[PBEsol] Ca3Sn (P63/m), (10-11) surface, 12.4 Å film: mean density of states in a window of roughly ±0.2 eV centred on EF = 0.688 states/eV per atom
[PBEsol] Sn6Au3Ni2Co (100) surface (#12), 6.3 Å film (remark: doubtful): mean density of states in a window of roughly ±0.2 eV centred on EF = 0.796 states/eV per atom
[LDA] trinickel silicide (Ni3Si) (#221), (311)-oriented surface, 4.2 Å film: mean density of states in a window of roughly ±0.2 eV centred on EF = 1.001 states/eV per atom
[PBEsol] Ga2IrBa (10-10) surface (#194), 11.1 Å film: mean density of states in a window of roughly ±0.2 eV centred on EF = 0.833 states/eV per atom
[r2SCAN] CoRhTa4 (101) surface (#124), 5.8 Å film: mean density of states in a window of roughly ±0.2 eV centred on EF = 0.960 states/eV per atom
[BEEF-vdW] Y2ZnGa3 (P3m1), (11-20) surface, 8.7 Å film: mean density of states in a window of roughly ±0.2 eV centred on EF = 0.517 states/eV per atom
[HSE06] Ir4Cr, (110) surface slab, about 8 Å thick ({210} on the underlying cubic axes): mean density of states in a window of roughly ±0.2 eV centred on EF = 0.650 states/eV per atom, spin polarization around the Fermi energy = 24.71 %, maximum local spin moment = 3.013 μ_B
[rev-vdW-DF2] InPt3Rh, (001) surface slab, about 8 Å thick ({110} on the underlying tetragonal axes), with Ga for the outermost In: mean density of states in a window of roughly ±0.2 eV centred on EF = 1.111 states/eV per atom
[PBEsol] Zr4SnC2Se (P-6m2), (11-20) surface, 6.8 Å film: mean density of states in a window of roughly ±0.2 eV centred on EF = 0.675 states/eV per atom
[v2-sregTM] Pt8Ti (100) surface (#139), 16.6 Å film: mean density of states in a window of roughly ±0.2 eV centred on EF = 1.026 states/eV per atom
[WC] MgY2 (P4/mmm), (110) surface, 10.3 Å film: mean density of states in a window of roughly ±0.2 eV centred on EF = 1.452 states/eV per atom
[r²SCAN+SOC] Ba2SrAg (Pnma), (100) surface, 8.5 Å film: mean density of states in a window of roughly ±0.2 eV centred on EF = 1.217 states/eV per atom
[HSE06] Al2GaAuLa (100) surface (#44), 4.3 Å film (remark: doubtful): mean density of states in a window of roughly ±0.2 eV centred on EF = 0.374 states/eV per atom
[r²SCAN+SOC] RhSr6Sb2 (10-10) surface (#189), 15.0 Å film (remark: doubtful): mean density of states in a window of roughly ±0.2 eV centred on EF = 0.494 states/eV per atom
[PBEsol] CuZrLa (#63): mean density of states in a window of roughly ±0.2 eV centred on EF = 1.005 states/eV per atom, arithmetic mean of the Voigt and Reuss shear moduli = 24.42 GPa, Hill Young's modulus EH = 64.07 GPa, νH = 0.312, polycrystalline longitudinal elastic wave velocity vl = 3.499 km s⁻¹, transverse acoustic velocity vT in polycrystalline form = 1.830 km s⁻¹
[WC] Bi8AuNi3 (0001) surface (#148), 3.7 Å film (remark: doubtful): mean density of states in a window of roughly ±0.2 eV centred on EF = 0.535 states/eV per atom